{"formula": "Ca₂Ni₄GaAs₃", "sg": "No. 115", "xc": "r2SCAN", "unscreened Drude ħω_p [eV]": 4.51, "smallest principal Drude plasma energy ħω_p [eV]": 4.14, "energy of the lowest plasmon mode [eV]": 15.93, "Q_LSP (−ε′/ε″) at 633 nm": 0.25, "solar-weighted absorptance of an optically thick sample [%]": 42, "light transmittance τ_v of a 10 nm layer [%]": 41}
{"formula": "K₂CrH₂F₈", "sg": "No. 14", "xc": "r2SCAN+U shifted to the HSE06 gap", "refractive index n along [010] at λ = 589 nm": 1.43, "RI at 589 nm (8° from the c axis)": 1.49, "refractive index nearly perpendicular to (100) at a wavelength of 589 nm": 1.51}
{"formula": "La₂Pt₄Ga₃As", "sg": "No. 115", "xc": "r2SCAN", "DOS at the Fermi level [per eV per atom]": 0.52}
{"formula": "Y6ZnSe2S3", "sg": "C2/m", "xc": "r2SCAN", "shear modulus [GPa]": 50.3, "Young's modulus of elasticity [GPa]": 125, "Poisson ratio": 0.24, "ρ [g/cm3]": 5.18, "B [GPa]": 80.3, "universal elastic anisotropy index": 0.90}
{"formula": "CaRhN", "sg": "No. 123", "xc": "r2SCAN", "calcium electric field gradient (V_zz) [×10²¹ V/m²]": 2.28, "asymmetry parameter η of the Ca EFG tensor": 0.00, "size of the Ca NMR quadrupolar coupling C_Q [MHz]": 2.25, "highest Ca NQR frequency [MHz]": 0.483, "rhodium electric field gradient (V_zz) [×10²¹ V/m²]": -11.9, "asymmetry parameter η of the Rh EFG tensor": 0.00}
{"formula": "Li₃AmO₄", "sg": "No. 139", "xc": "r2SCAN", "average electron effective mass [mₑ]": 6.20}
{"formula": "Sc₃CO₂", "sg": "No. 71", "xc": "r2SCAN", "formation energy from the elements [eV atom⁻¹]": -2.56}
{"formula": "Rb₃LaPm₂Te₆", "sg": "No. 12", "xc": "r2SCAN+rVV10", "energy separation between the two highest valence bands [eV]": 0.00}
{"formula": "La8Bi3Sb3", "sg": "C2", "xc": "r2SCAN+rVV10", "magnetization [T]": 0.087, "spin polarisation at the Fermi level [%]": -18}
{"formula": "CuAg₄", "sg": "No. 139", "xc": "r2SCAN", "average atomic basin volume of copper from Bader analysis [Å^3]": 12.6, "average atomic basin volume of silver from Bader analysis [Å^3]": 17.0}
{"formula": "Ba₃WO₆", "sg": "No. 225", "xc": "r2SCAN", "average net Bader charge per Ba atom [e]": 1.60, "average net Bader charge per W atom [e]": 3.17, "average net Bader charge per O atom [e]": -1.33}
{"formula": "Sc5Co2Sn", "sg": "I4/mcm", "xc": "r2SCAN", "logarithmic derivative of the magnetic moment with respect to volume": 2.17, "B [GPa]": 73.4}